Computed values

Task: estimate the DFT-PBE result for a 2D sheet of lanthanum diiodide.
Answer: mean density of states in a window of roughly ±0.2 eV centred on E_F 0.329 states/eV per atom

Task: estimate the AM05 result for Cu6GaBi in P-6m2 (+1% biaxial strain in the (0001) plane, other dimensions held).
Answer: mean density of states in a window of roughly ±0.2 eV centred on E_F 0.307 states/eV per atom

Task: estimate the DFT-PBE result for the Li-Ag compound Li₂Ag in P6/mmm.
Answer: mean density of states in a window of roughly ±0.2 eV centred on E_F 0.342 states/eV per atom, avg. Fermi velocity v_F 7.943 10⁵ m/s, Hill shear modulus 13.26 GPa, Young's modulus E in the Hill approximation 35.13 GPa, C11 49.29 GPa and C12 24.12 GPa

Task: estimate the PBE+D3(BJ) result for CdI2-type iridium ditelluride ((112̄0) in-plane biaxial strain of +1.5%).
Answer: mean density of states in a window of roughly ±0.2 eV centred on E_F 0.572 states/eV per atom, avg. Fermi velocity v_F 5.812 10⁵ m/s, ΔE vs. the undeformed cell 3.104 meV per atom and average in-plane stress (σ_xx + σ_yy)/2 (tensile > 0) 1.361 GPa

Task: estimate the DFT-PBE result for FePtNi2 in R-3m (+1% uniaxial strain along [0001]).
Answer: mean density of states in a window of roughly ±0.2 eV centred on E_F 1.022 states/eV per atom, avg. Fermi velocity v_F 3.367 10⁵ m/s, spin polarisation of the electronic states near the Fermi level -63.49 % and largest local spin magnetic moment μ_spin 2.712 μB

Task: estimate the DFT-PBEsol result for D022-TiGa3 in I4/mmm (-0.8% biaxial strain in the (100) plane).
Answer: mean density of states in a window of roughly ±0.2 eV centred on E_F 0.357 states/eV per atom, avg. Fermi velocity v_F 5.490 10⁵ m/s and ΔE vs. the undeformed cell 1.712 meV per atom

Q: What does SCAN give for the Mn-Fe-Co-Ni compound MnFeCo₃Ni₃ in P4̄m2 (at 12 GPa)?
A: The mean density of states in a window of roughly ±0.2 eV centred on E_F is 0.679 states/eV per atom, the spin polarisation of the electronic states near the Fermi level is -47.66 % and the largest local spin magnetic moment μ_spin is 3.294 μB.

Task: estimate the DFT-PBE result for the Pt-Cd-Zn compound PtCd₂Zn in P4/mmm (under uniaxial strain of -1% in the [001] direction).
Answer: mean density of states in a window of roughly ±0.2 eV centred on E_F 0.340 states/eV per atom and avg. Fermi velocity v_F 9.760 10⁵ m/s